Nb18Ti5FeO36 (P3) | r2SCAN+U (remark: the magnetic order is undecided) | highest magnetic moment on any atom 3.86 μ_B | saturation magnetization 0.06 T | magnitude of the spin polarisation of the Fermi-level density of states 61 % | energy gain of the FM state over the most stable alternative spin configuration 0.0 meV per magnetic atom